Calculated properties

With r2SCAN+rVV10, we obtain for CoAgCu2 (space group Pmm2) (remark: doubtful: it includes the strain energy of another functional's geometry) an energy of formation of 0.2 eV/atom.
Calculations on Pd5SnP (space group P4/mmm) with HSE06 hybrid DFT (remark: doubtful: it includes the strain energy of another functional's geometry) yield an energy of formation of -0.7 eV/atom.
Calculations on SnZn$_4$Se$_5$ (space group I4/mmm) with r2SCAN meta-GGA yield an energy of formation of -0.5 eV/atom.
With OFR2, we obtain for Fe$_3$Pd$_4$Si (space group I4/mmm) (remark: not the ground state; doubtful: it includes the strain energy of another functional's geometry) an energy of formation of -0.1 eV/atom.
Calculations on LaYNi$_4$Si$_4$ (space group Cmmm) with r2SCAN+rVV10 yield an energy of formation of -0.8 eV/atom.
With DFT-LDA, we obtain for BaAg$_2$TlSe$_4$ (space group I$\bar{4}$2m) an energy of formation of -0.6 eV/atom.
With PET-OMAD-S (machine-learned potential), we obtain for BaRuN$_3$ (space group Pmc2$_1$) an energy of formation of -0.3 eV/atom.
With DFT (PBEsol), we obtain for Li2ZnSiS2Te2 (space group C2) an energy of formation of -0.7 eV/atom.
With BLYP, we obtain for Mn$_6$Cu$_2$In (space group Immm) (remark: not the ground state; doubtful: it includes the strain energy of another functional's geometry) an energy of formation of 0.3 eV/atom.
With MS-PBEl, we obtain for ZrScCu (space group P4/nmm) (remark: doubtful: it includes the strain energy of another functional's geometry) an energy of formation of -0.1 eV/atom.
Calculations on Nb2GaCl6 (space group C2/m) with N12 (remark: doubtful: it includes the strain energy of another functional's geometry) yield an energy of formation of -1.1 eV/atom.
Calculations on YRh$_3$B$_2$ (space group P6/mmm) with SevenNet-0 (machine-learned potential) yield an energy of formation of -0.7 eV/atom.